| compound | space group | case | theory | lowest energy to swap two atoms with a machine-learned force field (MLFF-optimized cells, not reoptimized by DFT) [eV] | machine-learned potential energy difference, lowest competing ordering minus the given structure, in cells relaxed by that potential and not by DFT (smallest cells, or any size if clearly below that structure) [meV per atom] |
|---|---|---|---|---|---|
| Pd2AgGa | I4/mmm | pair: Ag Ga | a learned potential | -0.25 | -45 |
| Lu₆Co₆Ni₁₆Al | Fm3̄m | pair: Co Ni | a learned potential | -0.13 | -6 |
| BaBeGe₂S₆ | P1 | pair: Be Ge | a learned potential | 0.67 | 0.0 |
| MnCoIrSi | F-43m | pair: Co Ir | a learned potential | 0.21 | 3 |